Calculated properties

compound  case  functional  remark  electron affinity [eV]
HfSnSeS3  sheet, +0.8% uniaxial strain in its plane, at right angles to a shortest lattice vector  PBE  -  6.19
SnSSe  freestanding sheet, +2.25% uniaxial strain in its plane, at right angles to a shortest lattice vector  HSE06@PBE  -  5.24
PtTe2  freestanding sheet, +2.25% uniaxial strain along a shortest lattice vector, other dimensions held  PBE  -  4.11
Ge2BiSb3Te8  freestanding sheet, +2.25% biaxial strain in its plane  PW91  doubtful  4.62
WMoTe4  freestanding sheet, +1.5% uniaxial strain in its plane, at right angles to a shortest lattice vector, other dimensions held  PBEsol  -  3.75
As2S3  freestanding sheet  r2SCAN+D3(BJ)  -  3.36
ZrMo2O8  freestanding sheet  PBE+U  -  5.33
PtS2  freestanding sheet  WC  -  4.61